According to HSE12s, Sc3YO in #221 (external pressure of 0.5 GPa) has a density of states within about 0.2 eV of the Fermi energy of 1.484 states/eV per atom.

According to r2SCAN, Na4BaSr3As4 in #215 has a static ε_r of 9.7.

According to LDA, Si4Ge3Sn in #160 has a formation energy from the elements of 0.08 eV/atom.

At the HSE12s level, La2Fe2Al2C in #12 (+1.6% (001) biaxial strain) shows a lowest zone-centre optic mode frequency (negative when imaginary) of 107.8 cm^-1.

According to PBEsol, Ag3InSb2 in #139 has a theoretical band gap E_g of 0.00 eV.

At the HSE06+D3 level, CdSiS3 in R-3 shows a volume of 18.6 A^3/atom.

According to vdW-DF3-opt2, MoIrGe in #216 (constrained to the TiIrGe lattice) has a density of states within about 0.2 eV of the Fermi energy of 0.809 states/eV per atom and a mean carrier speed at the Fermi energy of 3.438 10⁵ m/s.

According to GFN1-xTB (tight binding), WPt3S8 in P-3m1 (remark: doubtful: it relaxed to a cell whose proportions differ from the given one's by over 8%) has a volume of 16.6 A^3/atom.

At the r2SCAN+SOC level, Sr3In4 in #71 shows a theoretical band gap E_g of 0.00 eV.

At the PBEsol level, LaBi2O4Br in P4/mmm shows a formation energy from the elements of -2.03 eV/atom.

According to r2SCAN, AlGaPBi in #9 has a volume of 25.5 A^3/atom.

At the r2SCAN level, RbTlSn2Cl6 in #146 (remark: doubtful: it relaxed to a cell whose proportions differ from the given one's by over 8%; without LO-TO splitting) shows a highest Γ-point phonon frequency of 271 cm^-1.

According to PBEsol on HSE06 bands + spin-orbit coupling, Ga4P3Sb in #215 has a one-third of the trace of the electron mobility tensor at 300 K of 1779 cm2/V·s and a directionally averaged hole mobility at 300 K of 435.5 cm2/V·s.

At the r2SCAN level, Y4GaN5 in #12 shows a formation energy from the elements of -1.51 eV/atom.

According to PET-OMAD-S (machine-learned potential), MgHg5Se4Te2 in P3m1 has a lowest zone-centre optic mode frequency (negative when imaginary) of 13.18 cm^-1.

According to BEEF-vdW, alpha-GeSe has a lowest zone-centre optic mode frequency (negative when imaginary) of 17.26 cm^-1.